Simulation summary

Task: estimate the DFT (PBEsol) result for a neutral missing Hf atom in ScHfCuGa (space group F4̄3m) (simulation box of 32 atoms).
Answer: density of states within about 0.4 eV of the Fermi level 0.774 states/eV per atom, net spin moment of the cell 0.000 μB and largest spin moment on one atom 0.000 μB

Task: estimate the r2SCAN+D3(BJ) result for Ti₂Sn (space group I4/mmm).
Answer: density of states within about 0.4 eV of the Fermi level 0.914 states/eV per atom

Task: estimate the HSE06 hybrid DFT result for LaY₅As₆ (space group C2/m).
Answer: density of states within about 0.4 eV of the Fermi level 0.064 states/eV per atom

Q: What does HSE06 hybrid DFT give for W2Rh9Ga (space group P4/mmm)?
A: The density of states within about 0.4 eV of the Fermi level is 0.402 states/eV per atom.

Task: estimate the DFT (PBEsol) result for a neutral Au vacancy in Ca2AuAg (space group Fm-3m) (32-atom cell).
Answer: density of states within about 0.4 eV of the Fermi level 0.638 states/eV per atom

Q: What does HSE06 hybrid DFT give for Hf substituting for Ti in Ti₂TaSn (space group P4₂/mmc) (site fraction 1/16)?
A: The density of states within about 0.4 eV of the Fermi level is 1.099 states/eV per atom.

Task: estimate the HSE06 hybrid DFT result for Ru2InPb3 (space group Fmmm).
Answer: density of states within about 0.4 eV of the Fermi level 0.616 states/eV per atom and highest zone-centre vibration of the computed cell 189.4 cm⁻¹

Task: estimate the HSE06+D3(BJ) result for P substituting for Se (site 1 of 7) in TaMo₃Se₇Te (space group P1) (site fraction 1/14).
Answer: density of states within about 0.4 eV of the Fermi level 0.274 states/eV per atom

Q: What does HISS give for Ti₂Rh₄Ni₂B (space group I4/mmm)?
A: The density of states within about 0.4 eV of the Fermi level is 0.419 states/eV per atom.

Task: estimate the DFT (PBEsol) result for a neutral Se vacancy in Pd3Se2 (space group R32) (45-atom cell).
Answer: density of states within about 0.4 eV of the Fermi level 0.457 states/eV per atom

Task: estimate the DFT-LDA result for Sc3InTi2Zn2N2 (space group Fmmm).
Answer: density of states within about 0.4 eV of the Fermi level 0.670 states/eV per atom

Q: What does BEEF-vdW give for W substituting for Cr in CrPd₃Au₂ (space group C2/m) (site fraction 1/6) (remark: not the ground state)?
A: The density of states within about 0.4 eV of the Fermi level is 0.711 states/eV per atom, the spin polarisation near the Fermi level is 39.58 %, the net spin moment of the cell is 18.19 μB and the largest spin moment on one atom is 3.255 μB.

Q: What does HISS give for Ti₃Mo₄RuN₈ (space group Cm)?
A: The density of states within about 0.4 eV of the Fermi level is 0.200 states/eV per atom.

Task: estimate the DFT (PBEsol) result for a neutral Sn antisite on the Au site in AuSnSb (space group P3m1) (simulation box of 27 atoms).
Answer: density of states within about 0.4 eV of the Fermi level 0.504 states/eV per atom

Task: estimate the optB88-vdW result for LaYRu₂Zn (space group Imm2).
Answer: density of states within about 0.4 eV of the Fermi level 0.806 states/eV per atom

Task: estimate the MS0 result for NaLiTiCrSe4 (space group P2/m).
Answer: density of states within about 0.4 eV of the Fermi level 0.288 states/eV per atom, spin polarisation near the Fermi level 99.76 % and largest spin moment on one atom 3.069 μB

Task: estimate the HSE06 hybrid DFT result for Nb substituting for Ti in TiCu₂Al (space group Fm3̄m) (site fraction 1/8).
Answer: density of states within about 0.4 eV of the Fermi level 0.347 states/eV per atom

Q: What does HISS give for Fe₂Sc₄SiGe₃ (space group Cm)?
A: The density of states within about 0.4 eV of the Fermi level is 0.362 states/eV per atom, the spin polarisation near the Fermi level is 29.12 % and the largest spin moment on one atom is 2.743 μB.

Q: What does MS-B86bl give for Nb4IrRhAl6 (space group P-3m1)?
A: The density of states within about 0.4 eV of the Fermi level is 0.542 states/eV per atom and the energy of mixing from Nb2IrAl3 and Nb2RhAl3 in the P63/mmc structure is 0.405 meV/atom.

Q: What does DFT (PBEsol) give for Au substituting for Rh in Ca₂Rh₃As (space group R3̄m) (site fraction 1/12)?
A: The density of states within about 0.4 eV of the Fermi level is 0.516 states/eV per atom.

Task: estimate the rVV10 result for Hf₂Pt₃Se₅Te₅ (space group Cm) (remark: doubtful: it relaxed to a cell whose proportions differ from the given one's by over 8%).
Answer: density of states within about 0.4 eV of the Fermi level 0.341 states/eV per atom

Q: What does r2SCAN meta-GGA give for a neutral H interstitial defect in Nb₂MoAl₃N₆ (space group P3m1) (simulation box of 48 atoms) (remark: doubtful: the cells may differ in a second way, such as a distortion that only some of them made, so their differences needn't come from the stated change)?
A: The density of states within about 0.4 eV of the Fermi level is 0.344 states/eV per atom.

Task: estimate the r2SCAN meta-GGA result for a neutral S antisite on the Se site in Y₈NSe₃S₃ (space group R3̄m) (simulation box of 30 atoms).
Answer: density of states within about 0.4 eV of the Fermi level 0.356 states/eV per atom

Task: estimate the r2SCAN meta-GGA result for Li substituting for Cu (site 2 of 5) in NiAg₂Cu₅ (space group R3m) (5% Li-doped).
Answer: density of states within about 0.4 eV of the Fermi level 0.412 states/eV per atom, spin polarisation near the Fermi level -26.41 % and largest spin moment on one atom 0.523 μB

Task: estimate the AM05 result for WCoNi₂ (space group I4̄m2).
Answer: density of states within about 0.4 eV of the Fermi level 0.824 states/eV per atom

Task: estimate the DFT (PBEsol) result for IrPtB₄ (space group Pmm2).
Answer: density of states within about 0.4 eV of the Fermi level 0.330 states/eV per atom and energy of mixing from IrB2 and PtB2 in the Pmmn structure 18.24 meV/atom

Q: What does DFT (PBEsol) give for NiPdSe₂ (space group Pnnm)?
A: The density of states within about 0.4 eV of the Fermi level is 0.637 states/eV per atom and the energy of mixing from PdSe and NiSe in the P63/mmc structure is 24.87 meV/atom.

Q: What does r2SCAN+rVV10 give for a neutral Hf vacancy (next to 12 Co, 1 Hf and 3 Nb) in Hf3NbCo8 (space group R3m) (36-atom cell)?
A: The density of states within about 0.4 eV of the Fermi level is 0.909 states/eV per atom, the spin polarisation near the Fermi level is -23.68 %, the net spin moment of the cell is 25.74 μB and the largest spin moment on one atom is 1.518 μB.

Q: What does HSE06 hybrid DFT give for the neutral Sc self-interstitial in Y₃ScO (space group Pm3̄m) (simulation box of 35 atoms)?
A: The density of states within about 0.4 eV of the Fermi level is 0.842 states/eV per atom.

Task: estimate the DFT (PBEsol) result for P substituting for C in Ti₄SiC₂S (space group P6̄m2) (site fraction 1/8).
Answer: density of states within about 0.4 eV of the Fermi level 0.378 states/eV per atom

Q: What does mBEEF give for La₅Ru₂Ga (space group Fmmm)?
A: The density of states within about 0.4 eV of the Fermi level is 0.862 states/eV per atom.

Task: estimate the MS0 result for a neutral Cu antisite on the Au site (site 1 of 3) in Sr₂Au₄CuSi₃ (space group P4̄m2) (simulation box of 30 atoms).
Answer: density of states within about 0.4 eV of the Fermi level 0.344 states/eV per atom